First-principles data

PuMg2CrH8 [P-3m1]; DFT-r2SCAN; site-projected magnetic moment of Pu 4.54 μB; site-projected magnetic moment of Cr -0.93 μB